Simulation summary

4H-silicon carbide, defect pair of a vacancy on the C sublattice and a B-for-Si substitution (V_C–B_Si), 4H polytype, charge state 0, point group Cs
functional: HSE06 at r²SCAN's lattice
mean separation of the defect's boron atom from 3 neighbouring carbon atoms: 1.636 angstrom